{"formula": "boron-doped amorphous silica (4 B per 15 Si, Si30B8O72 supercell)", "case": "reaction Si-O + H2O → Si-OH + H-O of one molecule with one Si-O bond, scission of a representative 1.63 Å bond, with 4 O around the attacked silicon and 2 Si subtending 124° at the leaving oxygen", "xc": "r2SCAN on r2SCAN+rVV10 geometries", "remark": "not checked against measurements; the glass is a bond-switching model", "insertion energy of the intact molecule from the gas phase to a site beside the bond in the empty glass [eV]": -0.44}
{"formula": "InGaZnO4", "sg": "P2/m", "case": "Ag on Ga's site, with its cations ordered, net spin 0 μB at charge 0 and 1 μB at charge -1", "xc": "HISS", "remark": "such values missed their lab check", "full width at half maximum of the emission band at 0 K for electron capture at charge 0 [eV]": 0.58, "FWHM at 0 K of the luminescence from hole capture by a centre of charge -1 [eV]": 0.50}
{"formula": "the reaction Pt(CH3)* → Pt* + CH3* on Si-terminated PtSi(011) (axes b < a < c)", "xc": "r2SCAN+rVV10//rev-vdW-DF2", "remark": "the same calculation in rev-vdW-DF2 missed its lab check; the barrier may be too low, as DFT didn't follow the whole path; an earlier saddle may be higher", "activation barrier relative to the adsorbed reactant [eV]": 0.33}
{"formula": "reaction Rh(PF3)* → Rh* + PF3* on Si-terminated MnP-type RhSi(011) (axes b < a < c)", "xc": "harmonic transition-state theory on RPBE//rev-vdW-DF2", "log₁₀ of the forward rate constant k_f (s⁻¹) at 200 °C": -5.0, "log₁₀ of the forward rate constant k_f (s⁻¹) at 300 °C": -2.0, "log₁₀ of the forward rate constant k_f (s⁻¹) at 400 °C": 0.2, "base-10 logarithm of the per-site reverse rate constant in s⁻¹ at 300 °C and unit coverages": 4.6}
{"formula": "m-zirconium dioxide", "case": "H_i–C_O complex, charge 0, spin 1/2, on the O site with 3 Zr at a mean 2.09 Å, about C1 symmetry, nucleus: H with 1 C at 1.10 Å and 1 Zr at 2.25 Å, part of the defect, 1.1 Å from the atom with the most spin", "xc": "r2SCAN on HSE06 geometries", "remark": "this charge is never the stable one", "¹H isotropic hyperfine coupling constant [MHz]": -39.7, "¹H dipolar hyperfine coupling T (A∥ = a_iso + 2T) [MHz]": -16.3, "local spin population from Voronoi analysis [electrons]": 0.060}
{"formula": "N_O in amorphous In-Ga oxide (In:Ga = 1:2)", "case": "avg. over sites", "xc": "DD-PBE0", "remark": "a learned potential made the glass; not checked against measurements, and a related check on crystals missed; a single hole may be bound too weakly", "(+/0) donor level below the conduction band [eV]": 1.41, "(0/−) acceptor level below the conduction band [eV]": 1.57, "(+/0) donor level above the valence band [eV]": 2.54, "(0/−) acceptor level above the valence band [eV]": 2.38}
{"formula": "gas-phase dissociative electron attachment e⁻ + Ga(OMe) → Ga⁻ + OCH3", "xc": "ωB97M-V//ωB97X-D3(BJ)", "remark": "not checked against measurements; an atom's spin-orbit lowering may be too small", "0 K thermochemical limit for the reaction [eV]": 3.84}
{"formula": "the reaction SiCl3N(CH3)2* → N(CH3)2* + SiCl3* on Si-terminated TaSi2(10-12)", "xc": "optB88-vdW//rev-vdW-DF2", "remark": "not checked against measurements", "ΔE_r (each adsorbed species calculated separately) [eV]": -0.77}
{"formula": "the bcc Mo(110) / about 7 Å of melt-quenched MoO3 / bcc Mo(110) junction", "case": "the lowest in energy of 3 small samples, listed from the bottom up, close-packed rows parallel", "xc": "DFT (r2SCAN)", "remark": "a learned potential made the glass; the film has reacted with the leads", "mean net atomic charge of interlayer O (Bader analysis) [e]": -1.15, "mean net atomic charge of interlayer Mo (Bader analysis) [e]": 1.99}
{"formula": "the reaction SiH2OH* → SiH2* + OH* on Si-terminated tetragonal MoSi2(112)", "xc": "r2SCAN+rVV10//rev-vdW-DF2", "remark": "the same calculation in rev-vdW-DF2 missed its lab check", "activation barrier relative to the adsorbed reactant [eV]": 0.15}
{"formula": "aqueous cleavage of the Si-O bond of Si(CH3)2(CH2OC(O)(C(CH3)(=CH2)))-OCH3 by OH⁻", "case": "3 additional explicit water molecules, 1 M etchant, associative mechanism", "xc": "r2SCAN-D4/SMD//B3LYP-D4", "remark": "this method missed its lab check; the change with temperature is unreliable", "log10 of the Eyring rate constant per bond (s⁻¹) at 80 °C and 1 M etchant": 3.6}
{"formula": "Al(CH3)Cl* on Mo(321)", "xc": "rev-vdW-DF2", "remark": "some starts fell apart, so it may be short-lived", "nearest-neighbour Al_ads–Mo_surf distance [angstrom]": 2.60, "nearest-neighbour C_ads–Mo_surf distance [angstrom]": 2.54, "nearest-neighbour Cl_ads–Mo_surf distance [angstrom]": 2.66, "Al-C bond length of the adsorbed species [angstrom]": 2.06, "longest C-H bond length in the adsorbate [angstrom]": 1.12, "Al-Cl bond length of the adsorbed species [angstrom]": 2.34}
{"formula": "fluorinated monoclinic HfO2(-111), with 18.3 F per nm²", "case": "ligand transfer F* + Ga(NMe2)3 → NMe2* + GaF(NMe2)2, which hands NMe2 to a top Hf atom (originally bonded to 5 F and 3 O), 1.31 nm² cell", "xc": "r2SCAN+rVV10", "remark": "the starting site has a lower form; the surface is metastable, as it has a lower form", "QTAIM charge of the reacting Hf atom in the transition state [e]": 2.74, "QTAIM charge of the reacting F atom in the transition state [e]": -0.75, "QTAIM charge of the reacting Ga atom in the transition state [e]": 1.70, "QTAIM charge of the reacting N atom in the transition state [e]": -1.25}
{"formula": "a-GeO2", "case": "reaction Ge-O + H2 → Ge-H + H-O of one molecule with one Ge-O bond, lowest value found among bonds of this type", "xc": "PBE0-D3(BJ) on r2SCAN+rVV10 geometries", "remark": "barely checked against measurements; a learned potential made the glass; probably about 0.2 eV too low, to judge by coupled cluster on molecules; reducing the cations instead may be far more favourable", "transition-state energy relative to the gas-phase molecule and pristine glass [eV]": 1.36}
{"formula": "gas-phase reaction BiH2Ph → BiH + C6H6", "xc": "transition-state theory on ωB97M-V//PBE0-D3(BJ)", "remark": "not checked against measurements; the products need a change of spin", "log10(k∞/s⁻¹) at 200 °C": -1.2, "log10(k∞/s⁻¹) at 300 °C": 1.3, "log10(k∞/s⁻¹) at 400 °C": 3.1}
{"formula": "B on S's site in free-standing monolayer 1T-SnS2", "xc": "hybrid DFT (HSE06)", "remark": "the same atoms are lower as another defect; one charge is never the lowest in HSE06 (negative U); such values missed their lab check", "(+/0) donor level above the valence band [eV]": 2.11, "(+/0) donor level below the conduction band [eV]": 0.41, "defect level ε(+1/0) with respect to the vacuum level [eV]": -5.33, "(0/−) acceptor level above the valence band [eV]": 1.14, "(0/−) acceptor level below the conduction band [eV]": 1.38, "defect level ε(0/-1) with respect to the vacuum level [eV]": -6.30}